PBEsol+D3(BJ) gives Ag1 B1 C4 N4 [P-43m] (remark: doubtful: it includes the strain energy of another functional's geometry) a formation energy of 0.4 eV/atom.
vdW-DF2 gives the neutral point defect V_Se (site 3 of 4) in Pb7 Se8 Sn1 [P-1] (32-atom supercell, elemental reference states) (remark: doubtful: it includes the strain energy of another functional's geometry) a formation energy of 1.7 eV.
GGA-PBEsol predicts that the point defect Ni_Au in Ag1 Au2 In2 Sn1 [P-4m2] (1-in-8 replacement) has a substitution energy of 0.3 eV.
PET-OMat-S (machine-learned potential) gives the (100) surface of RuRh8 [I4/mmm] (12.0 Å film) a surface energy of 2.4 J/m2.
HSE gives the (001) surface of Au1 C1 Zr2 [Cmcm] (slab thickness = 9.3 Å) (remark: doubtful: it includes the strain energy of another functional's geometry) a surface energy of 1.7 J/m2.
r²SCAN predicts that the point defect P_Ru in O2 Ru1 [P42/mnm] (1-in-8 replacement) has a density of states within about 0.4 eV of the Fermi level of 0.584 states/eV per atom.
r²SCAN predicts that Cu3InO6 [C2/m] has a lattice constant a of 6.862 Å, a lattice constant b of 9.666 Å and a lattice constant c of 3.137 Å.
r²SCAN gives the neutral point defect H_i in In1 Pt3 [C2/m] (supercell of 32 atoms, under indium-rich conditions) a formation energy of 0.4 eV.
r²SCAN gives Al7 As8 Cd2 Ge1 S2 [Cm] (distant dopant pair) a shortest distance between the two Ge atoms of 6.913 Å.
GGA-PBEsol gives a neutral Hf vacancy (20-fold site) in Hf3Co7Ni2 [C2/m] (36-atom cell) a density of states within about 0.4 eV of the Fermi level of 1.310 states/eV per atom, a spin polarisation near the Fermi level of -30.07 %, a net spin moment of the cell of 17.86 μB and a largest spin moment on one atom of 1.003 μB.
r²SCAN gives Mg substituting for Ga (site 1 of 2) in InGa2Al2Sb5 [Cm] (1 in 6) (remark: doubtful) a substitution energy of 0.1 eV.
HSE12s gives Ni4 Sc2 Si4 Zr1 [Immm] a density of states within about 0.4 eV of the Fermi level of 0.375 states/eV per atom.